We ran PBEsol on HSE06 geometries on interstitial O (charge -2; 3.6 Å into the amorphous InGaZnO4 from the interface; nearest its centre are O at 0.0 Å, Zn at 2.1 Å and In at 2.1 Å) in a stack of all-amorphous SiO$_{2}$-on-InGaZnO$_{4}$ stack (remark: atoms' shifts narrowly missed their lab check; one small model of the interface; includes a wider rearrangement of the stack) and found that its initial-state Zn 2p binding-energy shift caused by the defect (one atom 2.1 Å from the defect's centre) is -0.77 eV, its initial-state In 3d binding-energy shift caused by the defect (mean over 2 atoms 2.1 Å from the defect's centre) is -0.85 eV, its initial-state In 3d binding-energy shift caused by the defect (one atom 2.2 Å from the defect's centre) is -0.60 eV, its initial-state O 1s binding-energy shift caused by the defect (one atom 2.5 Å from the defect's centre) is -1.04 eV, its initial-state O 1s binding-energy shift caused by the defect (one atom 2.7 Å from the defect's centre) is -0.92 eV and its initial-state O 1s binding-energy shift caused by the defect (one atom 2.8 Å from the defect's centre, the 4th highest in value of 4 sorts there) is -0.97 eV.